First-principles data

Si4CGe3 (P-4m2), neutral C vacancy, 64-atom cell | GFN1-xTB (tight binding) | N(E) within ~0.4 eV of E$_F$: 0.163 states/eV per atom
tetragonal Al1 As1 Zr4 (P4/mcc, tetragonal) | r2SCAN+SOC | N(E) within ~0.4 eV of E$_F$: 0.613 states/eV per atom
orthorhombic Pt6 Ta1 V1 (Pmm2, orthorhombic) | OFR2 | N(E) within ~0.4 eV of E$_F$: 0.714 states/eV per atom
trigonal Ba3 Hf2 Mo1 O9 (P-3m1, trigonal), neutral vacancy on the oxygen sublattice (V$_\text{O}$) (next to 1 Hf and 1 Mo), simulation box of 30 atoms | SCAN+rVV10 | N(E) within ~0.4 eV of E$_F$: 0.196 states/eV per atom | spin polarization ratio near the Fermi energy: 64.40 % | net spin magnetisation per cell: 4.665 μ_B | highest spin magnetic moment among all atomic sites: 1.963 μ_B
rhombohedral Ba8 P1 Pd3 (R-3m, rhombohedral), sulfur substitutional on phosphorus (S$_\text{P}$), substituted fraction x = 1/4 | PBEsol | N(E) within ~0.4 eV of E$_F$: 0.787 states/eV per atom
monoclinic Hf1 S2 Se2 Sn1 (P2/m, monoclinic) | SOGGA | N(E) within ~0.4 eV of E$_F$: 0.251 states/eV per atom
TaNbN2 (P-3m1), neutral Ta vacancy, 36-atom cell | MS-PBEl | N(E) within ~0.4 eV of E$_F$: 0.325 states/eV per atom
monoclinic Nb5 Ta2 (C2/m, monoclinic), neutral niobium-on-tantalum antisite defect (Nb$_\text{Ta}$), simulation box of 28 atoms | mBEEF | N(E) within ~0.4 eV of E$_F$: 1.358 states/eV per atom